Computed values

cubic Ag2O (Pn-3m), H replacing O, site fraction 1/8 by PBEsol → average distance from the dopant site to its 4 nearest neighbors 1.862 angstrom, lattice volume change on a per-atom basis -6.321 %
triclinic SiCO4 (P1), Al replacing C (site 1 of 2), site fraction 1/4 by PBEsol → average distance from the dopant site to its 4 nearest neighbors 1.749 angstrom, lattice volume change on a per-atom basis 5.803 %
SiO2 (I-4m2), Bi substituting for Si (site 2 of 2), 10% Bi by PBEsol → average distance from the dopant site to its 4 nearest neighbors 2.099 angstrom, lattice volume change on a per-atom basis 1.435 %
rhombohedral NiSnSb2 (R3m), In replacing Ni, site fraction 1/7 by LDA → average distance from the dopant site to its 4 nearest neighbors 2.988 angstrom, lattice volume change on a per-atom basis -0.325 %
monoclinic Cd3ZnS2Se2 (Pm), Ga replacing Cd (site 3 of 3), site fraction 1/12 by PBE (remark: doubtful) → average distance from the dopant site to its 4 nearest neighbors 2.502 angstrom
SnSi3C4 (P3m1), Ga substituting for Sn, under +1.5% of biaxial strain in the (0001) plane (on the ordered crystal's own axes), 1 in 4 by PBE (remark: doubtful) → average distance from the dopant site to its 4 nearest neighbors 2.050 angstrom
6H-SiC, Ga replacing Si (site 1 of 3), 4.17% Ga substitution by PBE (remark: doubtful) → average distance from the dopant site to its 4 nearest neighbors 2.006 angstrom
RbLiS (P4/nmm), Cl substituting for S, 1 in 8 by PBEsol → average distance from the dopant site to its 4 nearest neighbors 2.645 angstrom, lattice volume change on a per-atom basis 42.53 %
chalcopyrite-type ZnSnSb2, S replacing Sb, site fraction 1/16 by r2SCAN → average distance from the dopant site to its 4 nearest neighbors 2.584 angstrom, lattice volume change on a per-atom basis -1.025 %
rhombohedral AgCrSe2 (R3m), Rb replacing Ag, site fraction 1/7 by r2SCAN → average distance from the dopant site to its 4 nearest neighbors 3.042 angstrom, lattice volume change on a per-atom basis 4.111 %
rhombohedral InGaS3 (R32), Cl replacing S (site 1 of 2), site fraction 1/18 by PBEsol (remark: doubtful) → average distance from the dopant site to its 4 nearest neighbors 2.786 angstrom
SiGe (P-3m1), Ga substituting for Si (next to 4 Si), under -1.2% of biaxial strain in the (0001) plane, 1 in 16 by PBEsol (remark: doubtful) → average distance from the dopant site to its 4 nearest neighbors 2.393 angstrom
cubic TaSi3Ge4 (P-43m), Al replacing Si, 16.7% Al substitution by LDA → average distance from the dopant site to its 4 nearest neighbors 2.469 angstrom, lattice volume change on a per-atom basis 0.758 %
normal spinel NiAl2O4, Sb replacing Ni, site fraction 1/4 by PBEsol → average distance from the dopant site to its 4 nearest neighbors 2.099 angstrom, lattice volume change on a per-atom basis 4.838 %
trigonal CaAl2Si2 (P-3m1), Ga replacing Si, 16.7% Ga substitution by PBEsol (remark: doubtful) → average distance from the dopant site to its 4 nearest neighbors 2.572 angstrom
rhombohedral GaVC2 (R3m), W replacing vanadium, site fraction 1/7 by PBEsol → average distance from the dopant site to its 4 nearest neighbors 1.970 angstrom, lattice volume change on a per-atom basis 1.000 %